As at the Σ7 (321)[-111] symmetric tilt grain boundary in bcc Mo (one solute atom per 0.93 nm²) was studied in RPBE (remark: the same calculation in r2SCAN missed its lab check), where its segregation energy from a substitutional site in bulk Mo (negative if bound) (most stable site) equals -1.13 eV.